rutile O2Ru, +3% (110) biaxial strain by r2SCAN+SOC → DOS near E_F (about ±0.2 eV) 0.521 states/eV per atom, elastic strain energy 37.31 meV atom⁻¹, mean in-plane stress σ_∥ (positive = tensile) 18.08 GPa
Hf3TiIr4 intermetallic [Imm2, orthorhombic] by SCAN → DOS near E_F (about ±0.2 eV) 0.572 states/eV per atom
Zn2LaCu intermetallic [F-43m, cubic] by vdW-DF2 → DOS near E_F (about ±0.2 eV) 0.432 states/eV per atom, mean magnitude of the group velocity on the Fermi surface 4.772 10⁵ m/s
C3GeNbW [P3m1, trigonal] by r²SCAN → DOS near E_F (about ±0.2 eV) 0.403 states/eV per atom
MgTiCu2Ga2 intermetallic [P-3m1, trigonal], fixed MgScCu2Ga2 cell by LDA+SOC → DOS near E_F (about ±0.2 eV) 0.352 states/eV per atom
ZrNi2Cu3 intermetallic [P6/mmm, hexagonal] by r²SCAN → DOS near E_F (about ±0.2 eV) 0.532 states/eV per atom, isotropically averaged Drude plasma energy 4.243 eV, free-carrier plasma energy in the ab plane 3.422 eV, free-carrier plasma energy in the c direction 5.531 eV, directionally averaged resistivity–mean free path product 12.96 10⁻¹⁶ Ω m², bulk resistivity × MFP, basal plane 18.52 10⁻¹⁶ Ω m²
HfS2Se2W [C2/m, monoclinic] by TM → DOS near E_F (about ±0.2 eV) 0.550 states/eV per atom
TiHfZr2 intermetallic [P4/mmm, tetragonal] by HISS+SOC → DOS near E_F (about ±0.2 eV) 1.151 states/eV per atom, mean magnitude of the group velocity on the Fermi surface 4.118 10⁵ m/s